r²SCAN gives MnPt4Cu (#11) a states at Fermi level with spin-orbit coupling of 0.63 per eV per atom and a cohesive energy with spin-orbit coupling of 4.96 eV/atom.